Calculated properties

Calculations on gaseous TiCl2Br2 (name: dibromodichlorotitanium) with ωB97M-V//ωB97X-D3(BJ) (remark: not checked against measurements; unsure, as CCSD(T) disagrees) yield an EA (vertical) of 2.65 eV, an adiabatic electron affinity E_ea of 3.21 eV and an anion vertical detachment energy of 3.61 eV.
With HSE06 hybrid DFT, we obtain for a B_Mo center in 2H-molybdenum(IV) selenide [P63/mmc, #194] (remark: a lower state may be missing; not checked against measurements) a charge-state transition level (0/-1) referenced to the VBM of 0.53 eV, a charge-state transition level (0/-1) under the CBM of 0.88 eV, a charge-state transition level (-1/-2) referenced to the VBM of 1.10 eV and a charge-state transition level (-1/-2) under the CBM of 0.31 eV.
Calculations on an O vacancy near the SiO2/Si0.75Ge0.25(001) interface, with Si0.75Ge0.25 strained to Si (in a-SiO2, 4.5 Å from interface 2, site bonded to 2 Si, E_F at the Si0.75Ge0.25 VBM, referenced to molecular O2) with r2SCAN meta-GGA (remark: one site in one model; not checked against measurements) yield a formation energy of the defect with charge q = +1 of 8.19 eV and a formation energy of the defect with charge q = 0 of 5.90 eV.
With ωB97M-V/SMD//B3LYP-D4 with no outer waters, we obtain for the aqueous conversion of [Ce(NO3)(H2O)8]²⁺ (capped square antiprismatic, doublet, ligand bound by 1 O) to [Ce(NO3)(H2O)6]²⁺ (dodecahedral, doublet, ligand bound by 2 O) (balanced by liquid water; ligand, in any protonation state: nitrate) (remark: not checked against measurements) a ΔG⦵ at 25 °C of -9.9 kJ mol⁻¹.
With r2SCAN+rVV10, we obtain for the reaction Hf(NMe2)4 → C8H23HfN4* + H* (by C-H scission; Hf(NMe2)4 = tetrakis(dimethylamido)hafnium) at a full inhibitor layer of butanal (bound by butanal → C4H7O* + H*; 3.8 per nm²) on bare C54-phase TiSi2(001) (1.57 nm² supercell) (remark: an unconfirmed saddle; the inhibitors move aside, over an unknown barrier; the slab has a lower form) a reacting C-H distance at the transition state of 1.96 angstrom, a reacting H-Ti distance at the transition state of 1.90 angstrom and a reacting C-Si distance at the transition state of 3.17 angstrom.
With HSE06 on r2SCAN geometries, we obtain for an O atom (neighbours Ga at 1.86 Å (which has 5 O), In at 2.10 Å (5 O), In at 2.10 Å (5 O); 2.57 Å from the defect) at an O vacancy (charge 0; the missing O was bonded to 3 In and 1 Zn; nearest metals In at 1.4 Å, In at 2.0 Å, In at 2.7 Å, Zn at 2.7 Å and Ga at 3.1 Å) in amorphous InGaZnO4 (cooled at 3 K/ps) (remark: such values missed their lab check; a learned potential made the glass; it may ionize in a larger cell) a ¹⁷O quadrupole coupling C_Q (eQV_zz/h) of 5.86 MHz and an electric field gradient asymmetry parameter of 0.17.
With r2SCAN on r2SCAN+rVV10 geometries, we obtain for the reaction Si-Si + H2O → Si-OH + H-Si of one molecule with one Si-Si bond in amorphous Si44O66 cell representing SiOₓ at x = 1.5 (mean value for 2 representative bonds) (remark: barely checked against measurements; the glass is a bond-switching model; probably about 0.2 eV too low, to judge by coupled cluster on molecules; many such bonds gave no path) a TS energy (relative to the isolated molecule and bare glass) of 2.10 eV and a barrier height from the molecule's lowest-energy configuration adjacent to the bond of 2.45 eV.
With optB88-vdW//rev-vdW-DF2, we obtain for CH3CCH2 adsorbed on Al/Ir-terminated IrAl(110) (remark: the same calculation in rev-vdW-DF2 missed its lab check) a formation energy relative to CH4(g) and H2(g) of 2.42 eV.
Calculations on gaseous Mo(CO)(N2) (name: carbonyl(dinitrogen)molybdenum) with ωB97M-V//ωB97X-D3(BJ) (remark: a ground state's spin is unsure) yield an electronic energy difference (triplet minus quintet) of 0.19 eV.
Calculations on an In atom (bonded to 6 O at 2.09 to 2.43 Å) in amorphous indium gallium zinc oxide with an atomic ratio of In:Ga:Zn = 10:1:1 (melt-quench model no. 2, without defects) with HSE06 on r2SCAN geometries (remark: such values missed their lab check, which had only other elements; a learned potential made the glass) yield a ¹¹⁵In NQCC (C_Q) of 200 MHz.
Calculations on SiH2(NHtBu)2 adsorbed on bare TiN(100) (undissociated, 0.56 molecules/nm²) with r2SCAN+rVV10 yield an E_def(surface) of 0.44 eV, a molecular deformation energy on adsorption of 2.52 eV, an interaction energy between the distorted adsorbate and distorted surface of -5.44 eV and a ΔE_c,nl on adsorption (nonlocal dispersion term) of -0.93 eV.
Calculations on an O atom (bonded to 3 In and 1 Zn at 2.05 to 2.28 Å) in indium zinc oxide (amorphous, 5 In per 1 Zn) (melt-quench model no. 1, without defects) with r2SCAN meta-GGA (remark: such values missed their lab check; a learned potential made the glass) yield a ¹⁷O quadrupole coupling C_Q (eQV_zz/h) of -2.98 MHz and an electric field gradient asymmetry parameter of 0.57.